Calculated properties

At the DFT-r2SCAN level, nitrogen substituting for oxygen together with added hydrogen near the amorphous HfO$_{2}$/amorphous InGa$_{3}$Zn$_{2}$O$_{8}$ interface (0.6 Å into the amorphous InGa3Zn2O8 from interface 1) (remark: one site in one model; the glass itself may hold the carrier; the passivant doesn't stay bonded at the defect; includes a wider rearrangement of the stack; an unsure charge correction; the same calculation in HSE06 missed its lab check) shows a transition level above valence band of amorphous InGa3Zn2O8 (+6/+5) of 0.99 eV. According to TASK, O vacancy with added H near the amorphous Al$_{2}$O$_{3}$/amorphous InGa$_{3}$Zn$_{2}$O$_{8}$ interface (1.2 Å into the amorphous Al2O3 from interface 1) (remark: one site in one model; one charge is only metastable; the defect moves or rebonds away from this site; the same calculation in HSE06 missed its lab check) has a transition level above valence band of amorphous InGa3Zn2O8 (+1/0) of 4.15 eV and a transition level above valence band of amorphous InGa3Zn2O8 (+1/-1) of 3.50 eV.